According to DFT (PBEsol), Ti$_{3}$Fe$_{2}$Ga (P4/mmm, tetragonal) has a ΔE$_{f}$ of -0.44 eV per atom.

At the DFT (PBEsol) level, RuPt$_{3}$ (Pm$\bar{3}$m, cubic) shows a longitudinal wave speed c$_{L}$ in a polycrystal of 4.880 km s⁻¹, a S-wave velocity of the polycrystalline material of 2.494 km s⁻¹ and an elastic Debye temperature θ$_{D}$ of 340.5 K.

At the MACE-MPA-0 (machine-learned potential) level, Au$_{6}$LiAg (Cmmm, orthorhombic) (remark: without LO-TO splitting) shows a maximum zone-center phonon frequency (no LO-TO splitting) of 245 cm⁻¹.

At the DFT (PBEsol) level, Mn$_{3}$PtN (P$\bar{4}$m2, tetragonal) shows a bulk modulus B$_{0}$ of 180 GPa.

According to optB88-vdW, Sr$_{4}$Ir$_{4}$TlCdSi$_{2}$ (I4mm, tetragonal) has an average DOS within approximately ±0.4 eV of the Fermi level of 0.424 states/eV per atom.

According to r2SCAN meta-GGA, Li$_{4}$HfPtO$_{6}$ (C2, monoclinic) has an average volume per atom of 9.6 Å³ per atom.

At the r2SCAN+SOC level, TaTi$_{2}$SiC$_{4}$ (P3m1, trigonal) shows a ΔE$_{f}$ of -0.25 eV per atom.

According to AM05, AgPdAl$_{2}$ (Fm$\bar{3}$m, cubic) (remark: without LO-TO splitting) has a maximum zone-center phonon frequency (no LO-TO splitting) of 262 cm⁻¹.